Computed values

compound	space group	system	method	remark	average DOS within approximately ±0.4 eV of the Fermi level [states/eV per atom]
alpha′-InAg3	#221	Bi at the In position (BiIn), substitution level 1/8	r2SCAN+SOC	doubtful	0.317